[optB88-vdW on rev-vdW-DF2 geometries] clean Al(111), ordered monolayer of the carboxylic acid C7H6O2 (R-COOH → RCOO* + ½ H2, R = phenyl), packing density 4.84 molecules/nm², 2 per supercell (remark: not checked against measurements; noisy by about 0.05 eV): work function of the surface without the monolayer = 4.21 eV
[r2SCAN+rVV10] short-circuited TiN(111)/ZrO₂(001)/TiN(111) capacitor with a polar Pca2_1 film and Ti-terminated electrodes, 8 cation planes thick, rock-salt TiN strained to fit the film, abrupt single-domain model, polarization counted from cubic fluorite, with 1/2 O added and 1/2 H added for each outermost cation at its top interface, polarized toward the top interface, planes counted from the interface that the polarization points away from (remark: not checked against measurements): avg. cation Bader charge, cation plane no. 1 = 2.22 e, avg. cation Bader charge, cation plane no. 2 = 2.67 e, avg. cation Bader charge, cation plane no. 3 = 2.68 e, avg. cation Bader charge, cation plane no. 4 = 2.68 e, avg. cation Bader charge, cation plane no. 5 = 2.68 e, avg. cation Bader charge, cation plane no. 6 = 2.68 e
[r2SCAN+rVV10 on rescaled r2SCAN geometries] tantalum nitride [P6̄2m, No. 189], interstitial He (Heᵢ) diffusion (remark: not checked against measurements): classical migration barrier in the [001] direction (no zero-point correction) = 0.15 eV, ZPE-corrected migration barrier in the [001] direction (ZPE from r2SCAN) = 0.18 eV
[r2SCAN-D4/SMD//B3LYP-D4] the aqueous cleavage of the Si-N bond of Si(SiH3)3-NHSiH3 (a cluster model of silicon-rich nitride) by acid hydrolysis with H3O⁺, 3 further explicit waters, etchant at 1 mol/L, associative path (remark: this method missed its lab check): free energy of the pre-reaction complex with respect to the isolated reactants at 25 °C = 26.3 kJ/mol, ΔG of the adduct intermediate with respect to the separate reactants at 25 °C = 39.5 kJ/mol, Gibbs energy ΔG of the post-reactive complex relative to the reactants at infinite separation (25 °C) = -20.3 kJ/mol